Simulation summary

a shorted capacitor of wurtzite Al0.67Sc0.33N (0001) between Ti-ended TiN(111) electrodes, 8 cation planes thick, ordered alloy with zigzag chains of the rarer cation, rock-salt TiN strained to fit the film, abrupt single-domain model, with Ru in place of the metal of the electrode's first plane at its top interface, polarized away from the top interface, at the interface that the polarization points toward / r2SCAN+rVV10 (remark: not checked against measurements; the electrode is strained by up to 5.6%; an electrode reconstructed) / Sc(film)–Ti(electrode) contacts per unit interface area 25.3 per nm² / closest Sc(film)···Ti(electrode) contact 2.79 angstrom / interatomic distance averaged over Sc(film)···Ti(electrode) contacts 3.67 angstrom / Al(film)–Ti(electrode) contacts per unit interface area 21.7 per nm² / closest Al(film)···Ti(electrode) contact 2.95 angstrom / interatomic distance averaged over Al(film)···Ti(electrode) contacts 2.98 angstrom